DFT results

Ac1 Bi1 Rb2 Se4 [#10]
functional: r2SCAN shifted to the HSE06 gap + spin-orbit coupling
refractive index approximately perpendicular to (001) at a wavelength of 589 nm: 2.82
RI at 589 nm (vibration direction 7° from a): 3.16
real part of the refractive index for E ∥ b at 589 nm: 3.46

Ba1 O8 Rh1 V2 [#147]
functional: r²SCAN
electric field gradient (EFG) V<sub>zz</sub> at vanadium nuclei: 1.65 ×10²¹ V/m²
EFG asymmetry (V): 0.00
magnitude of the V quadrupole coupling constant: 2.07 MHz
frequency of the uppermost V NQR line: 0.445 MHz